Computed values

[scalar-relativistic Hartree-Fock] free pair of neutral neon and rhenium atoms, lowest electronic state found, head-on collision, vs. center-of-mass energy (remark: not checked against measurements): closest-approach distance at 300 eV = 0.723 Å, closest-approach distance at 1000 eV = 0.515 Å, closest-approach distance at 3000 eV = 0.3523 Å
[HSE06 ΔSCF on r2SCAN+rVV10 geometries] α-cristobalite SiO2(101) surface with 4.9 single silanol groups per nm², C atom (in C6H19HfInN3O2; bonded to 3 H and N; 4.9 Å above the adsorbate-free surface's top heavy atom; one of 5 alike) of the adsorbed product of the step In-O-H* + Hf(NMe2)4 → In-O-Hf(NMe2)3* + HNMe2 (earlier: InMe3 binds at O-H and loses Me as CH4, then H2O replaces the grafted group's Me with OH, releasing CH4 (twice)), adsorbate coverage of 0.61 per nm² (remark: its lab check passed, but had no case like this; the product may have lower forms): C 1s BE (vs. E_vac of the adsorbate-free surface, one-point calibration to experiment) = 291.86 eV
[ωB97M-V//ωB97X-D3(BJ)] gaseous FeI2(CO), name: carbonyldiiodoiron (remark: not checked against measurements; unsure, as CCSD(T) disagrees): vertical ionisation energy (VIE) = 9.22 eV
[ωB97M(2) with measured sublimation enthalpies and rev-vdW-DF2's formation energy of the solid] reaction TiCl4(g) + 2 SiCl4(g) + 6 H2(g) → TiSi2(s) + 12 HCl(g) (remark: the same calculation in ωB97M-V missed its lab check): reaction enthalpy at 298 K = 8.31 eV
[HSE06 on r2SCAN geometries] amorphous In-Ga-Zn oxide (In:Ga:Zn = 4:1:1), In atom (bonded to 5 O and 1 H; to 6 O without the defect; 2.07 Å from the defect) at an O vacancy holding two H (charge +2; as one H on metal and a hydroxyl; the missing O was bonded to 3 In and 1 Zn; nearest metals Zn at 1.9 Å, In at 2.1 Å, In at 2.2 Å, In at 2.4 Å and In at 3.6 Å) (remark: such values missed their lab check, which had only other elements; a learned potential made the glass): ¹¹⁵In C_Q = 114 MHz
[optB88-vdW//rev-vdW-DF2] the reaction CN* → C* + N* on Ru(10-11) (remark: the same calculation in rev-vdW-DF2 missed its lab check): activation energy from the adsorbed reactant = 1.30 eV
[r2SCAN-D4//ωB97X-D3(BJ)] dissociative electron capture by gaseous InFCl2 to give InFCl⁻ and atomic chlorine (remark: not checked against measurements): 0 K thermochemical threshold energy = 0.44 eV
[r2SCAN meta-GGA] Σ31 (651)[-111] symmetric tilt grain boundary in bcc W: d_min(W-W) = 2.51 Å
[optB88-vdW//rev-vdW-DF2] elementary step TiF4* + AlH3* → AlH3F* + TiF3* on the Al-terminated (110) surface of γ-TiAl (remark: the same calculation in rev-vdW-DF2 missed its lab check): barrier height from the separately adsorbed reactants = 0.64 eV
[transition-state theory on optB88-vdW//r2SCAN+rVV10] amorphous Ta2O5 with 4.7 OH per nm², reaction HfCpCl3 → Hf(C5H5)Cl2* + Cl* (HfCpCl3 = trichloro(cyclopentadienyl)hafnium), 1.27 nm² cell, gas at 10 Pa (remark: r2SCAN+rVV10 missed its lab check on sticking probabilities; includes a surface proton's move; one patch of a glass that a learned potential made; the product can fall back, so it assumes a further step that takes 1 s; the saddle may be that of another motion; the slab has a lower form): common logarithm of the net per-site reaction rate in s⁻¹ at 150 °C, competition from other reactions ignored = -2.5, common logarithm of the net per-site reaction rate in s⁻¹ at 250 °C, competition from other reactions ignored = -1.8, common logarithm of the net per-site reaction rate in s⁻¹ at 350 °C, competition from other reactions ignored = -1.5, common logarithm of the net per-site reaction rate in s⁻¹ at 450 °C, competition from other reactions ignored = -2.7
[B3LYP-D4/C-PCM] the first transition state in the aqueous cleavage of the Ge-Si bond of GeH(OH)2-SiH3 (a cluster model of SiGe) by water, 3 further explicit waters, in pure water, direct path with no adduct; at this point: Ge-O forms, Ge-Si breaks and H transfer: Ge–Si(leaving group) distance = 3.456 Å, magnitude of the imaginary vibrational frequency = 73 cm-1, length of the forming Ge–O bond = 1.815 Å, entering group–reaction centre–leaving group angle = 167 degrees
[rev-vdW-DF2] the reaction CH3CH(CH2)NCHCHNCH(CH3)CH3* → CH3CH(CH3)NCHCHNC(CH2)CH3* + H* on Ni-terminated δ-Ni2Si(100) (axes b < a < c): d(C–H) at the transition state for the bond being cleaved = 1.59 Å, absolute value of the transition-state imaginary frequency, frozen slab = 762 cm-1, net Bader charge on the adsorbate in the activated complex = -1.16 e, zero-point energy contribution to the forward activation barrier = -0.17 eV
[B3LYP-D4/C-PCM] first intermediate in the aqueous oxidation of the Si-Si bond of SiF3-SiH3 (a cluster model of silicon) by HO2⁻, 3 further explicit waters, etchant at 1 mol/L, multistep oxidation; at this point: adduct: length of the Si–Si bond to the leaving group = 2.345 Å, length of the new Si-O bond = 1.869 Å, angle subtended at the central atom by the added group and the leaving group = 92 degrees
[HSE06 hybrid DFT] tetragonal PbTiO3 (P4mm), interstitial Ru (remark: a lower state may be missing; this method missed its lab check on levels): ZPL position for hole capture by a center of charge 0 = 1.74 eV, d_FC (hole capture, initial charge state 0) = 0.46 eV, mean phonon energy E_ph for capture of a hole by the 0 charge state = 48 meV, Huang–Rhys factor S (lower bound, hole capture, q = 0) = 9.6, classical hole capture barrier from the configuration coordinate diagram (initial charge 0) = 0.90 eV, photoluminescence peak energy for radiative recombination of a valence-band hole with the defect in charge state 0 = 1.28 eV
[scalar-relativistic r2SCAN] free pair of neutral lithium and bismuth atoms, lowest state identified, spin-unrestricted SCF: number of excess majority-spin electrons at a distance of 0.4 Å = 0.00, number of excess majority-spin electrons at a distance of 0.45 Å = 0.00, number of excess majority-spin electrons at a distance of 0.5 Å = 0.00, number of excess majority-spin electrons at a distance of 0.6 Å = 0.00, number of excess majority-spin electrons at a distance of 0.7 Å = 0.00, number of excess majority-spin electrons at a distance of 0.8 Å = 0.00
[r2SCAN meta-GGA] interstitial H near the interface of SiO2 on Si(001) (model 3), 5.6 Å into the amorphous SiO2 from interface 1, bonded to 1 O at charge +1, bonded to 1 Si at charge -1, Fermi level at the VBM of Si, against H2 molecules (remark: one site in one model; a lower state of another sort isn't counted; not checked against measurements): E^f (q = 0) = 2.38 eV
[r2SCAN meta-GGA] m-hafnium dioxide, C_O-Si_Hf complex, charge -2, at a 4-fold site of O, C1 symmetry, local vibrational mode: the highest of 2, mainly a stretch of O-Si (remark: its lab check passed, but had no case like this): ²⁸Si→³⁰Si isotope shift of the harmonic frequency for the defect's Si atom = -4.1 cm-1, ¹⁶O → ¹⁸O isotope shift of the harmonic frequency for an O atom 1.67 Å from the defect Si atom = -37.1 cm-1
[r2SCAN meta-GGA] Sb-substituted 3C-SiC (F-43m) at a doping level of 1.8×10²¹ atoms/cm³ (3.7% of C lattice positions), non-SOC calculation, ordered array of neutral impurities, host at its undoped r2SCAN lattice constants (remark: not checked against measurements; the valence band edge is ill-defined): calculated mean in-gap impurity-band position ⟨E_IB⟩ − E_VBM = 0.36 eV, calculated lower edge of the in-gap impurity band relative to the VBM = -0.05 eV, calculated upper edge of the dopant-induced band in the gap with respect to the valence-band maximum = 0.72 eV, filling factor of the impurity band within the energy gap = 100 %, percentage antimony character of the dopant-induced band in the gap = 33 %, percentage of the dopant-induced band in the gap residing on the atoms next to antimony = 14 %
[transition-state theory on r2SCAN+rVV10] clean (100) surface of TiN, (benzene)(1,3-cyclohexadiene)ruthenium adsorbed on a full inhibitor layer of acetylacetone (enol) (bound by Hacac → C5H7O2* + ½ H2; 3.4 per nm²), less one molecule per cell,, lateral cell area 1.78 nm², under 10 Pa of gas (remark: not checked against measurements; its electronic state is in doubt; with estimated vibrations): log10 of the equilibrium site occupancy (fraction of sites) by the intact molecule at 250 °C, neglecting reactions = -8.9
[RPBE on r2SCAN+rVV10 geometries] polar Pca2_1 Hf0.5Zr0.5O2(001) slab between the Ti faces of two TiN(111) electrodes shorted together, 8 cation planes thick, ordered alloy, rock-salt TiN strained to fit the film, abrupt single-domain model, polarization counted from cubic fluorite, with 1 O removed for each outermost cation at its top interface (remark: not checked against measurements; a band edge is near the Fermi level in r2SCAN+rVV10, so carriers may spill into the film): average electron barrier of the two contacts, poled up minus poled down = -0.27 eV
[r2SCAN ΔSCF on HSE06+D3(BJ) geometries] a-HfO2/1L-WS2 heterostructure, Hf atom (bonded to 8 O at 2.06 to 2.30 Å; 5.7 Å into the amorphous HfO2 from the interface) in a stack (remark: atoms' shifts narrowly missed their lab check; one small model of the interface; the frozen core made Hf's shifts 21% too large in test molecules): Hf 4f core-level shift with respect to the mean binding energy in the a-HfO2 interior = 0.05 eV
[r2SCAN meta-GGA] low-density amorphous structure of InGaZnO4 at 5.24 grams per cubic centimetre, O atom (neighbours Zn at 1.87 Å (which has 3 O), Zn at 1.98 Å (4 O), Zn at 2.08 Å (4 O), In at 2.20 Å (3 O); 2.55 Å from the defect) at an O vacancy (charge 0; the missing O was bonded to 3 In and 1 Zn; nearest metals In at 1.5 Å, In at 2.0 Å, Zn at 2.8 Å, In at 2.8 Å and In at 3.3 Å) (remark: not checked against measurements; a learned potential made the glass; with the core hole its sign may differ): O 1s XPS binding energy shift (initial-state approximation) referenced to the mean of all O sites in the defect-free film = 0.34 eV, initial-state O 1s core-level binding energy shift relative to the same atom in the defect-free structure = 0.35 eV
[r2SCAN+rVV10] a free-standing (101) film of 8 cation layers cut from polar orthorhombic (Pca21) ZrO2, polar axis c, with 1 × (F⁻ added on the positive face and H⁺ added on the negative face) per 37 Å² cell (remark: not checked against measurements): surface energy (mean of both faces, relative to the crystal and free HF at 0 K) = 1.29 J m⁻², relative energy (references: bulk monoclinic P21/c and free HF, 0 K) = 408.7 meV per cation, parent bulk phase energy with the monoclinic (P21/c) bulk set to zero = 34.8 meV per cation, E_ads per charge pair put on the faces of the bare film by taking up HF (negative if favourable) = -3.938 eV
[PBEsol on HSE06 geometries] cubic gallium monoarsenide, v_Ga defect, charge 0, spin 3/2, about C3v symmetry, nucleus: As with 3 Ga at 2.45 to 2.46 Å, 3.85 Å from the atom with the most spin, mean of 3 alike (remark: not a gapped ground state in this method; rough, as it's sensitive to the k-mesh): C_Q(⁷⁵As) = 17.3 MHz